{"compound": "rock salt Zn0.67Mg0.33O with uncompensated vacancies on 2.08% of the O sites", "system": "stress-free, one quasi-random Zn32Mg16O47 cell", "method": "r2SCAN+rVV10", "volume per cation site [Å³]": 18.95}
{"compound": "gas-phase reaction InH2(NEtMe) → InH2(NHMe) + C2H4", "method": "r2SCAN-D4//PBE0-D3(BJ)", "remark": "not checked against measurements", "reaction enthalpy at 298 K [kJ/mol]": 84.6}
{"compound": "Ge", "system": "Fe substitutional, net magnetization 5 μB (q = -1), 4 μB (q = -2)", "method": "DFT-r2SCAN", "remark": "one charge would lose its carrier to a band; such barriers missed their lab check, and real ones can be far lower", "classical capture barrier from the configuration-coordinate curves (electron capture at charge -1) [eV]": 0.05, "Marcus capture barrier (electron capture at charge -1) [eV]": 0.05, "classical capture barrier from the configuration-coordinate curves (hole capture at charge -2) [eV]": 1.12, "Marcus capture barrier (hole capture at charge -2) [eV]": 0.99}
{"compound": "H⁺ fragment ion production via e⁻ + GaH(NH2) → Ga(NH2) + H⁺ + 2e⁻ in the gas phase", "method": "CCSD(T)//ωB97X-D3(BJ)", "remark": "not checked against measurements", "thermochemical threshold energy at 0 K [eV]": 14.88}
{"compound": "the gas-phase addition Ta((CH3)3CN)(N(CH3)2)3 + SiH4 → TaH(SiH3NC(CH3)3)(N(CH3)2)3", "method": "ωB97M-V//ωB97X-D3(BJ)", "remark": "not checked against measurements", "activation enthalpy at 298 K (from separated reactants, singlet path) [kJ/mol]": 42.2}
{"compound": "the gas-phase dissociative ionization e⁻ + TiCl2(NEtMe) → TiCl(NEtMe)⁺ + Cl + 2 e⁻", "method": "B2GP-PLYP-D3(BJ)//ωB97X-D3(BJ)", "remark": "not checked against measurements", "thermochemical threshold energy at 0 K [eV]": 11.16}
{"compound": "zinc-blende GaAs", "space_group": "F-43m", "system": "F on As's site, charge +1, spin 1/2, about Cs symmetry, nucleus: F with 2 Ga at 2.04 to 2.05 Å, part of the defect, 3.13 Å from the atom with the most spin", "method": "r2SCAN on HSE06 geometries", "remark": "this charge is never the stable one", "net spin on the atom (in its Voronoi cell) [electrons]": 0.075}
{"compound": "amorphous InGaZnO4 of low density (5.53 g/cm³)", "system": "Ga atom (bonded to 4 O; 2.51 Å from the defect) at interstitial H (charge +1; as a hydroxyl; nearest metals Zn at 2.4 Å, Ga at 2.5 Å, Ga at 2.5 Å, In at 2.6 Å and In at 3.0 Å)", "method": "DFT-r2SCAN", "remark": "such values missed their lab check; a learned potential made the glass", "quadrupole coupling C_Q of ⁷¹Ga [MHz]": -27.0, "field-gradient asymmetry η": 0.81}
{"compound": "F⁺ fragment ion production via e⁻ + GeF3Br → GeF2Br + F⁺ + 2e⁻ in the gas phase", "method": "r2SCAN-D4//ωB97X-D3(BJ)", "remark": "not checked against measurements", "thermochemical threshold energy at 0 K [eV]": 22.59}
{"compound": "the gas-phase dissociative ionization e⁻ + MoO(NMe2) → Mo(NMe2)⁺ + O + 2 e⁻", "method": "r2SCAN-D4//ωB97X-D3(BJ)", "remark": "not checked against measurements", "thermochemical threshold energy at 0 K [eV]": 12.84}
{"compound": "Si nitride Si-N bond cleavage by HF + H3O⁺ (Si(NH2)2(OH)-NHSiH3 cluster, water as solvent)", "system": "associative route in 1 M pre-associated etchant with 3 extra explicit solvent waters", "method": "r2SCAN-D4/SMD//B3LYP-D4", "remark": "this method missed its lab check", "Gibbs energy of the fourth transition state relative to the separated reactants (3 H transfers, 25 °C) [kJ/mol]": -85.0, "Gibbs energy of the fourth intermediate relative to the separated reactants (adduct, 25 °C) [kJ/mol]": -132.2, "Gibbs energy of the fifth transition state relative to the separated reactants (Si-N breaks, 25 °C) [kJ/mol]": -107.8, "Gibbs energy of the product complex relative to the separated reactants (25 °C) [kJ/mol]": -146.9}
{"compound": "reaction SnH2Br2⁺(g) → SnHBr2(g) + H⁺(g)", "method": "ωB97M-V//ωB97X-D3(BJ)", "remark": "not checked against measurements", "dissociation energy at 0 K [eV]": 6.51}
{"compound": "gaseous SiHClBr⁺", "system": "singlet, cation of: bromochlorosilyl radical", "method": "ωB97X-D3(BJ)", "Si-H distance [Å]": 1.463, "Si-Cl distance [Å]": 1.947, "Si-Br distance [Å]": 2.092, "Br-Si-Cl angle [degrees]": 121, "Br-Si-H angle [degrees]": 121, "Cl-Si-H angle [degrees]": 118}
{"compound": "Ta in place of Hf paired with N in place of O at the 180° domain wall on (010) in polar orthorhombic (Pca21) HfO2", "system": "opposite sign of tetragonal distortion in the two domains, no polar-layer offset, local Pbca structure, defect of charge 0 at fractional coordinates (0, 0, 0) and (0.25, -0.25, -0.25) of the paraelectric parent, 3-coordinated oxygen site, wall area 53 Å² per defect, oxygen crosses the cation plane as the wall moves", "method": "PBEsol on r2SCAN+rVV10 geometries", "remark": "not checked against measurements", "barrier for the wall to step through the defect (easier direction) [eV]": 0.819, "barrier for the wall to step through the defect (harder direction) [eV]": 1.150, "highest overall climb for the wall to pass the defect (easier direction) [eV]": 0.819, "highest overall climb for the wall to pass the defect (harder direction) [eV]": 1.198, "barrier for the same area of wall without the defect [eV]": 0.806}
{"compound": "gaseous 4-CF3C6H4NH2", "system": "name: 4-(trifluoromethyl)aniline", "method": "binary-encounter-Bethe (BEB) theory on Hartree-Fock orbitals with an ωB97M-V threshold", "remark": "not checked against measurements", "total electron-impact ionization cross section at 10 eV [Å²]": 0.356, "total electron-impact ionization cross section at 12 eV [Å²]": 1.04, "total electron-impact ionization cross section at 15 eV [Å²]": 2.16, "total electron-impact ionization cross section at 20 eV [Å²]": 4.84, "total electron-impact ionization cross section at 30 eV [Å²]": 10.2, "total electron-impact ionization cross section at 50 eV [Å²]": 15.5}
{"compound": "a-Al2O3 (7.2 OH/nm²)", "system": "1,2-ethanedithiol adsorbed, surface cell area 1.11 nm²", "method": "r2SCAN+rVV10", "remark": "one patch of a glass that a learned potential made; the slab has a lower form", "change in the cell's dipole moment on adsorption (positive if its positive end points outward) [e Å]": 0.15, "zero-point correction to the adsorption energy [eV]": 0.06, "harmonic entropy of adsorption (250 °C, 1 bar) [J/(mol K)]": -189}
{"compound": "amorphous phase of In-Ga-Zn-O with 5:1:6 cation stoichiometry", "system": "Zn atom (neighbours O at 1.92, 1.98, 1.98 and 2.00 Å; H at 1.70 Å; nearest metal Zn at 2.83 Å; 1.7 Å from the defect) at interstitial H (charge 0; as H on metal; nearest metals Zn at 1.7 Å, In at 2.3 Å, In at 2.5 Å, In at 3.1 Å and Zn at 3.2 Å)", "method": "DFT-r2SCAN", "remark": "a learned potential made the glass; the structure isn't a minimum in HSE06; the isotropic part lacks core polarization; this form is never the stable one in HSE06", "isotropic ⁶⁷Zn hyperfine coupling [MHz]": -59.8, "principal ⁶⁷Zn hyperfine value (smallest in size) [MHz]": -37.2, "principal ⁶⁷Zn hyperfine value (middle in size) [MHz]": -64.6, "principal ⁶⁷Zn hyperfine value (largest in size) [MHz]": -77.7}
{"compound": "amorphous In-Zn oxide (In:Zn = 1:5)", "system": "O atom (bonded to 1 In and 3 Zn; 3.42 Å from the defect) at an O vacancy (charge +2; the missing O was bonded to 3 In; nearest metals In at 2.1 Å, In at 2.3 Å, In at 2.9 Å, Zn at 2.9 Å and Zn at 3.1 Å)", "method": "DFT-r2SCAN", "remark": "such values missed their lab check; a learned potential made the glass; includes a lasting rearrangement of the glass", "quadrupole coupling C_Q of ¹⁷O [MHz]": -3.09, "field-gradient asymmetry η": 0.25}
{"compound": "β-Si3N4(0001) with NH2 and NH coverages of 6.0 and 6.0 nm⁻²", "system": "etch step (*N)2(*NH)SiF + H2S(g) → (*N)2SiF(SH)···*NH2 (H2S adding across the Si-N back bond (to *NH)), cell area 1.50 nm²", "method": "HSE06-D3(BJ)//r2SCAN+rVV10 with a ωB97M-V cluster correction", "remark": "not checked against measurements", "adsorption energy before reaction (negative if bound) [eV]": -0.31, "reaction energy (from the separated reactants to the product) [eV]": 1.06}
{"compound": "gaseous ZnEt(NEtMe)", "system": "name: ethyl(ethylmethylamido)zinc", "method": "PBE0-D3(BJ)//ωB97X-D3(BJ)", "remark": "not checked against measurements; the ion is at best metastable", "adiabatic electron affinity [eV]": -0.27, "anion vertical detachment energy [eV]": 0.44}
{"compound": "gas-phase reaction SiCl(CH3)3 + SiH(NH2)3 → SiH(CH3)3 + SiCl(NH2)3", "system": "second reactant: a molecular model of a hydride on nitride; surface modeled: silicon nitride", "method": "transition-state theory with Eckart tunneling on ωB97M-V//ωB97X-D3(BJ)", "remark": "not checked against measurements", "log10 of the reaction probability per collision (100 °C, high-pressure limit)": -26.1, "log10 of the reaction probability per collision (200 °C, high-pressure limit)": -21.8, "log10 of the reaction probability per collision (300 °C, high-pressure limit)": -19.1, "log10 of the reaction probability per collision (400 °C, high-pressure limit)": -17.1}
{"compound": "Ir", "system": "Pt–vacancy pair moving on the Ir sublattice, path: the lowest for long-range travel", "method": "DFT-PBEsol", "migration barrier [eV]": 2.82}
{"compound": "AlMe2Cl adsorbed on α-quartz SiO2(0001) with 9.7 F per nm²", "system": "coverage 0.70 per nm², reacted: split into AlCH3FCl (with F from the surface, on F) and CH3 (on Si), 1 Al-C bond opened", "method": "RPBE-D3//r2SCAN+rVV10", "remark": "not checked against measurements; counts from the monomer, though the vapour can be largely dimers; other products may be lower", "reactive adsorption energy from the gas (negative if exothermic) [eV]": -1.12}
{"compound": "surface reaction Mo(NH2)I4(ads) → Mo(NH)I4(ads) + H(ads) on the Mo/N-terminated (001) plane of β-Mo2N", "method": "harmonic transition-state theory on r2SCAN+rVV10//rev-vdW-DF2", "remark": "the same calculation in rev-vdW-DF2 missed its lab check on barriers", "log10 of the forward rate constant in s⁻¹ (200 °C)": 1.4, "log10 of the forward rate constant in s⁻¹ (300 °C)": 3.5, "log10 of the forward rate constant in s⁻¹ (400 °C)": 5.0}
{"compound": "perovskite-type BaTiO3 in which zirconium replaces 4 of the titanium atoms in 8 formula units", "system": "one quasi-random cell, stress-free, space group Cc, pseudocubic axes a ≤ b ≤ c, single domain at 0 K and fixed strain", "method": "DFT-PBEsol", "remark": "the same calculation in r2SCAN+rVV10 missed its lab check; the cell is polar, so this may be a frozen ferroelectric's response", "permittivity between fields of ±1 MV/cm (along c)": 83.5, "polarization induced by 1 MV/cm (along c, in the stiffer sense) [μC/cm²]": 5.78, "energy density stored at 1 MV/cm (along c, in the stiffer sense) [J/cm³]": 2.62, "polarization induced by 1 MV/cm (along c, in the softer sense) [μC/cm²]": 8.82, "energy density stored at 1 MV/cm (along c, in the softer sense) [J/cm³]": 4.10}
{"compound": "the gas-phase ion-pair formation e⁻ + FeS2 → FeS⁺ + S⁻ + e⁻", "method": "ωB97M-V//ωB97X-D3(BJ)", "remark": "not checked against measurements; a ground state's spin is unsure; spin-contaminated", "thermochemical threshold energy at 0 K [eV]": 8.97}
{"compound": "the aqueous reaction HCl + GeH2(OH)(GeH3) → H2O + GeH2Cl(GeH3)", "system": "undissociated molecules at 1 mol/L in pure water, no explicit solvent", "method": "ωB97M-V/SMD//B3LYP-D4", "remark": "checked against only a few measurements", "Gibbs energy of reaction at 25 °C [kJ/mol]": -53.3, "electronic energy of reaction [kJ/mol]": -68.5}
{"compound": "Si–Si bond cleavage in SiH2(OH)-Si(GeH3)3 (SiGe cluster model) by H2O in aqueous solution", "system": "neat H₂O, direct path not via an adduct, 3 added explicit H₂O", "method": "ωB97M-V/SMD//B3LYP-D4", "remark": "this method missed its lab check; the change with temperature is unreliable", "Gibbs energy barrier at 80 °C (largest rise from the reactants or any minimum reached first) [kJ/mol]": 99.9, "log10 of the Eyring rate per bond in s⁻¹ (80 °C, in pure water)": -1.9, "Gibbs energy barrier at 160 °C (largest rise from the reactants or any minimum reached first) [kJ/mol]": 115.5, "log10 of the Eyring rate per bond in s⁻¹ (160 °C, in pure water)": -1.0}
{"compound": "molybdenum silicide (MoSi2)", "space_group": "I4/mmm, tetragonal", "system": "C11b crystal, shear plane (110), shear direction [1-11], cell otherwise free to relax", "method": "RPBE", "true shear stress (at 1.4% shear strain) [GPa]": 2.45, "true shear stress (at 3.5% shear strain) [GPa]": 6.07, "true shear stress (at 7% shear strain) [GPa]": 11.8, "true shear stress (at 10.5% shear strain) [GPa]": 16.8, "true shear stress (at 14% shear strain) [GPa]": 21.0, "true shear stress (at 17.5% shear strain) [GPa]": 24.2}
{"compound": "isolated neutral La–Hf atom pair", "system": "lowest-energy electronic solution found, vs. two non-interacting atoms", "method": "scalar-relativistic CCSD(T)", "remark": "not checked against measurements", "interaction energy (0.4 Å apart) [eV]": 8581.6, "interaction energy (0.7 Å apart) [eV]": 1312.8, "interaction energy (0.8 Å apart) [eV]": 777.8, "interaction energy (0.9 Å apart) [eV]": 480.0, "interaction energy (1 Å apart) [eV]": 304.4}
{"compound": "one Hf atom on free-standing monolayer h-BN with a single B vacancy", "method": "r2SCAN+rVV10", "remark": "not checked against measurements; leaving the opening costs more", "barrier to pass through the sheet from where it lands [eV]": 2.18}
{"compound": "0°-aligned SnS2-on-HfS2 heterobilayer shifting laterally from AbC AbC to AbC BcA registry", "system": "stacking notation starts at the bottom, capitals mark anions, common in-plane lattice imposed on the layers", "method": "optB86b-vdW", "remark": "not checked against measurements; sensitive to the choice of valence shells", "interlayer binding energy (in AbC AbC stacking) [meV/Å²]": 20.86, "sliding barrier (out of AbC AbC stacking) [meV per unit cell]": 22.49, "sliding barrier per area (out of AbC AbC stacking) [meV/Å²]": 1.961, "sliding barrier (out of AbC BcA stacking) [meV per unit cell]": 7.07, "peak interlayer shear stress (out of AbC AbC stacking) [MPa]": 403}